At the WC level, the (11-20) surface of Sc2TeSe in P-6m2 (7.7 Å thick film) shows a work function of 3.19 eV. At the DFT (PBEsol) level, a film, in (10-10) orientation, of Zr3Ir2PdAl3 (film thickness ~12 Å, plane indexed on the ordered lattice, Ti replacing the outermost Zr atoms) shows a work function of 4.29 eV. At the DFT (PBEsol) level, the (1 1 0) surface of FeRh2Al3 in P4/mmm (8.3 Å thick film) shows a work function of 4.85 eV. According to MGGAC, the (1 0 0) surface of SrNiSi3 in I4mm (6.2 Å thick film) has a work function of 3.87 eV. According to r²SCAN+rVV10, the (11-20) surface of Ni3Ag3Sn2 in R-3m (4.3 Å thick film) has a work function of 4.30 eV. According to vdW-DF-C09, a (100) film of La3Ir (about 11 Å thick, with Y for the outermost La) has a work function of 2.42 eV. At the DFT (PBEsol) level, the (1 0 0) surface of Mo8Cr in I4/mmm (9.3 Å thick film) shows a work function of 4.18 eV. According to DFT (PBEsol), the (1 0 0) surface of La2Sb in I4/mmm (6.9 Å thick film) has a work function of 2.85 eV.